First-principles data

We ran r2SCAN meta-GGA on Ca2O3S3Ti2 in Fmm2 (remark: doubtful: the cell and its end members may not have kept one structure) and found that its energy of mixing from CaTiO3 and CaTiS3 in the I4/mcm structure is 26.36 meV/atom.